Calculated properties

Formula  System  Theory  Mo–H bond length in the adsorbate [Å]
Mo(cyclo[C(CHCH3)CHCHCHCHCH])(PhEt) adsorbed on Mo(110)  PhEt: ethylbenzene  rev-vdW-DF2  2.07